First-principles data

With DFT-r2SCAN, we obtain for cleavage along a (111) plane doped with Ag at Cu sites in Cu in Fm-3m, cubic (silver sheet concentration 2.01/nm², equivalent to 1 in every 9 primitive planar cells, neutral supercell, split at an interlayer distance of 2.06 Å) (remark: not checked against measurements) a change in the rigid work of separation per Ag atom (from the pure crystal's) of -0.44 eV, a peak traction (in rigid separation) of 21.1 GPa and a relative change in the peak traction (from the pure crystal's) of -4.7 %.